At the LAK level, monoclinic Mg4MnCd3S4Te4 (Cm) (+4.5% [010] uniaxial strain, lateral dimensions fixed) shows a highest spin magnetic moment among all atomic sites of 4.452 μ_B. At the DFT-HSE06 level, trigonal NaBaVF6 (P312) shows a highest spin magnetic moment among all atomic sites of 1.869 μ_B. According to vdW-DF-cx, α-O (C2/m) (at a pressure of 3 GPa) has a highest spin magnetic moment among all atomic sites of 0.808 μ_B. At the AM05 level, tetragonal FePd4 (I4/m) (collinear up-up-down state) shows a highest spin magnetic moment among all atomic sites of 3.204 μ_B and an energy difference E − E(ferromagnetic start) of 56.35 meV per Fe atom.